## BaSrCaIn₂Sb₄ (space group Cm, no. 8), 1/1 superlattice
rMS-RPBEl results
density of states within about 0.4 eV of the Fermi energy: 0.219 states/eV per atom

## AgCuGa2Se2Te2 (space group C2)
mBJ results
calculated E_gap: 1.1 eV

## YAgGe (space group P6₃/mmc, no. 194)
DFT-HSE06 results
density of states within about 0.4 eV of the Fermi energy: 0.232 states/eV per atom

## HfTiWAl₂Ga (space group Cm, no. 8), 1/1 superlattice
rSCAN results
remark: doubtful: it includes the strain energy of another functional's geometry
ΔE_f: -0.3 eV atom⁻¹

## NbRuO₄ (space group Pmn2₁, no. 31), 2/2 superlattice
DFT-r2SCAN results
calculated E_gap: 0.0 eV

## Ta2Pd5Ir5 (space group P2/m), 1 + 1 superlattice
LAK results
density of states within about 0.4 eV of the Fermi energy: 0.757 states/eV per atom

## Mg₄RhNi₂Ag (space group R3̄m, no. 166)
v2-sregTM results
density of states within about 0.4 eV of the Fermi energy: 0.451 states/eV per atom

## MoMnFeGa (space group F4̄3m, no. 216)
MACE-MPA-0 (machine-learned potential) results
longitudinal sound velocity v_l (polycrystalline): 5.876 km/s
polycrystalline transverse sound velocity: 3.014 km/s
θ_D from elastic constants: 426.8 K

## ordered Hf₀.₅Zr₀.₅RuN₂ (space group P2/m, no. 10)
DFT-r2SCAN results
remark: doubtful
hole effective mass m_h* harmonically averaged over directions: 0.685 m₀

## Hf₂Sn (space group I4/mmm, no. 139)
DFT (LDA) results
density of states within about 0.4 eV of the Fermi energy: 0.640 states/eV per atom

## Co₄Mn₂GaSi (space group P4/nmm, no. 129), 2/2 superlattice
DFT-r2SCAN results
density of states within about 0.4 eV of the Fermi energy: 0.469 states/eV per atom
spin polarization near the Fermi level: 45.36 %
largest atomic spin magnetic moment: 3.101 μ_B

## Mo₂NiPt (space group Pmm2, no. 25), 1/1 superlattice
SevenNet-0 (machine-learned potential) results
largest normal-mode wavenumber at the simulation cell's Brillouin-zone center: 200.9 cm-1